{"formula": "amorphous hydrogenated silicon carbonitride (a-SiCN:H) containing 39 at.% hydrogen (Si₃₆N₂₂C₂₈H₅₄ model)", "case": "one CO2 molecule, at one cell's bottleneck, centred 1.96 Å from the nearest atom of the undisturbed glass, closest contact C to H 2.12 Å, at the transition state", "xc": "r2SCAN+rVV10", "remark": "the glass is a bond-switching model; for the intact gas, which may also react with the glass", "net molecular charge (Bader) [e]": -0.05, "greatest distance between bonded atoms of the molecule [angstrom]": 1.168, "maximum host-atom displacement [angstrom]": 0.61, "distortion energy of the glass matrix [eV]": 0.26}
{"formula": "amorphous SiBCN (hydrogen content 8 at.%, cell composition Si₂₈B₂₄N₅₄C₈H₁₀)", "case": "one H2 molecule, at one cell's bottleneck, in a ring of 4 Si, 5 B and 9 N atoms, centred 1.78 Å from the nearest atom of the undisturbed glass, closest contact H to H 1.84 Å, at the transition state", "xc": "r2SCAN+rVV10", "remark": "the glass is a bond-switching model; for the intact gas, which may also react with the glass", "net molecular charge (Bader) [e]": 0.00, "bond distance within the molecule [angstrom]": 0.745, "maximum host-atom displacement [angstrom]": 0.14, "distortion energy of the glass matrix [eV]": 0.02}